First-principles data

Calculations on the (10$\bar{1}$2) surface of ordered Hf$_{0.5}$Zr$_{0.5}$O in P$\bar{6}$ with DFT (r2SCAN) yield a specific surface energy of 1.7 J m⁻².

With DFT (r2SCAN), we obtain for the (10$\bar{1}$0) surface of YMgCu$_4$ in P6$_3$mc a specific surface energy of 1.4 J m⁻².